Within RPBE, the (110) surface of anatase TiO2 (I41/amd) (6.7 Å film) is found to have an ionization potential of 6.4 eV. Measurements on TiO2 (anatase, I41/amd) find an ionisation energy of 7.3 eV (valence band maximum relative to vacuum).

The (11-20) surface of Al3As2Sb (P3m1) (4.1 Å film) was studied in HSE06@PBE, where its ionization potential equals 5.8 eV.

A sheet of BiSbTe3 (P2/m) (1 layer) was studied in DFT-HSE06, where its ionization potential equals 5.3 eV.

A nanosheet of Ga$_6$SSe$_2$Te$_3$ was studied in DFT (LDA) (remark: doubtful), where its ionization potential equals 5.0 eV.

The (010) face of AlBN$_2$ (Cm, No. 8) (film thickness 8.2 Å) was studied in HSE06@PBE, where its ionization potential equals 5.6 eV.

A nanosheet of PtSSe$_3$Sn (Pm, No. 6) (2 ML) was studied in rev-vdW-DF2 (remark: doubtful), where its ionization potential equals 5.6 eV.

Within DFT-PBE, the (11$\bar{2}$0) face of wurtzite indium monophosphide (film thickness 8.4 Å) is found to have an ionization potential of 5.4 eV. Experiment gives InP (phase not stated) an ionisation energy of 5.69 eV (photothreshold).

The (11$\bar{2}$0) face of Al$_3$AsInSb$_3$ (R3m, No. 160) (film thickness 13.0 Å) was studied in PBEsol+D3(BJ), where its ionization potential equals 4.7 eV.

The (11$\bar{2}$0) face of CdSe$_2$Zn (P3m1, No. 156) (film thickness 8.2 Å) was studied in PBEsol+D3(BJ), where its ionization potential equals 5.8 eV.

The (11-20) surface of Li3Sb (P63/mmc) (9.1 Å film) was studied in HSE06@PBE, where its ionization potential equals 4.3 eV. Experiment gives Li3Sb (α, Na3As type, P63/mmc) an ionisation energy of 3.9 eV (photoemissive threshold).

The (100) surface of β-Ga2O3 (C2/m) (6.0 Å film) was studied in vdW-DF2, where its ionization potential equals 7.4 eV.

Within HSEsol, the (100) face of mercury(II) sulfate (Pmn2$_1$, No. 31) (film thickness 16.4 Å) is found to have an ionization potential of 8.7 eV.

Within DFT (LDA), the (100) surface of GeSi5 (Imm2) (7.8 Å film, hydrogen-capped) is found to have an ionization potential of 4.8 eV.

Within HSE06@PBE, a nanosheet of 4H-stannic sulfide (3 ML) is found to have an ionization potential of 7.2 eV. Experimentally, SnS2 (P-3m1) has an ionisation energy of 6.44 eV (single crystal, 300 K, slight surface contamination, possible band bending, XPS).

The (10$\bar{1}$0) face of cinnabar-type cadmium(II) telluride (P3$_2$21, No. 154) (film thickness 9.3 Å) was studied in DFT-PBEsol, where its ionization potential equals 5.0 eV. When CdTe (phase not stated) is measured, the ionisation energy is 5.78 eV (photothreshold).

A nanosheet of BiSbSe$_2$Te (R$\bar{3}$m, No. 166) (2 ML) was studied in DFT-HSE06, where its ionization potential equals 5.7 eV.